First-principles data

- slab model of the orthorhombic Pca21 HfO2 (001) surface (free-standing, 6 cation layers), polar along c, 1×2 in-plane supercell, 2 ion pairs adsorbed (OH⁻ on the positive side, H⁺ on the negative side), 2 substitutional lutetium on hafnium sites and 1 oxygen vacancy per 52 Å² supercell, dopants in the cation plane nearest the positive polar surface: PBEsol on r2SCAN+rVV10 geometries (remark: the same calculation in r2SCAN+rVV10 missed its lab check; includes a lasting rearrangement of the host) segregation energy from the film's middle (negative if favorable) 0.104 eV per Lu